According to HSE06 + transition-state theory with a kT/h prefactor, a regular Si-Si bond near the interface of SiO2 on Si0.75Ge0.25(001) strained to Si (1.6 Å into the Si0.75Ge0.25 from interface 1, total charge 0, reaction: Si-Si + NH3 → Si-NH2 + H-Si) (remark: one path at one site in one model; the bonds that change differ from those named; the start differs between HSE06 and r2SCAN; not checked against measurements) has a log10(k_f/s⁻¹) with zero-point energy correction at 125 °C of -18.4 and a log10(k_f/s⁻¹) with zero-point energy correction at 400 °C of -5.4.

At the HISS + transition-state theory with a kT/h prefactor level, a Si-centred dangling bond with O₂Si back-bonds near the interface of SiO2 grown on Si(111) (1.4 Å into the amorphous SiO2 from interface 1, total charge 0, reaction: Si• + NH3 → Si-NH2 + H) (remark: one path at one site in one model; the released atom ends up bonded, not free; an end point may not be fully relaxed; more than one step, with one saddle converged; not checked against measurements) shows a log10(k_f/s⁻¹) with zero-point energy correction at 125 °C of 10.8 and a log10(k_f/s⁻¹) with zero-point energy correction at 400 °C of 11.9.

At the HISS + transition-state theory with a kT/h prefactor level, a Si dangling bond bonded to two C atoms and one N atom near the interface between nitrided SiO2 and 4H-SiC(11-20) (0.6 Å into the 4H-SiC from interface 1, total charge 0, reaction: Si-H + HF → Si-F + H2) (remark: one path at one site in one model; an end point may not be fully relaxed; not checked against measurements) shows a log10(k_f/s⁻¹) with zero-point energy correction at 125 °C of -3.1 and a log10(k_f/s⁻¹) with zero-point energy correction at 400 °C of 3.6.